| compound | symmetry | functional | optical transmission window width above the lowest-energy plasmon [eV] | width of the energy window where the principal components of Re ε differ in sign [eV] | C*_ab | lightness index L* | a* (+ red, − green) | yellowness (b*) |
|---|---|---|---|---|---|---|---|---|
| Cu3Te2Se | Cmcm | r2SCAN+rVV10 | 0.00 | 0.20 | 48 | 71 | 15 | 45 |
| Y2HgO2 | I4/mmm | r²SCAN | 0.00 | 0.38 | 10 | 67 | -1 | 10 |
| BaMg2PdH8 | P-3m1 | r2SCAN+rVV10 | 0.00 | 0.88 | 19 | 61 | 2 | 19 |
| LiMg4Au5Ge5 | I-4 | r²SCAN | 0.00 | 0.00 | 50 | 82 | 3 | 50 |